Calculated properties

DFT-r2SCAN gives Cu₂PdGeO₅ (P2/m) a volume of 10.7 Å³ per atom.
DFT-r2SCAN gives Mg₃O₂ (P3m1) a volume of 15.2 Å³ per atom.
r2SCAN+U predicts that Ba₂Ti₅ReO₁₄ (R-3m) has a volume of 11.7 Å³ per atom.
DFT-r2SCAN gives Cs₁₂BaI₁₄ (R-3) a volume of 50.2 Å³ per atom.
r2SCAN+rVV10 gives LuNbO3 (Pbcm) a volume of 12.1 Å³ per atom.
r2SCAN+rVV10 gives Al₂GeSb₂ (P-42m) a volume of 27.9 Å³ per atom.
r2SCAN+rVV10 gives Sc4RuIrCuCd (P4/mmm) a volume of 17.6 Å³ per atom.
r2SCAN+rVV10 predicts that Bi₂Ga₄O₈(O₂) (P2₁2₁2) has a volume of 12.6 Å³ per atom.
DFT-HSE06 predicts that NiCoO₂ (R-3m) has a volume of 9.3 Å³ per atom.
DFT-r2SCAN gives Ca2OSe (P4/nmm) a volume of 21.5 Å³ per atom.
r2SCAN+rVV10 gives YBiO (P4/nmm) a volume of 21.7 Å³ per atom.
DFT-r2SCAN gives Bi₂Mn₄O₉ (C2/c) a volume of 12.2 Å³ per atom.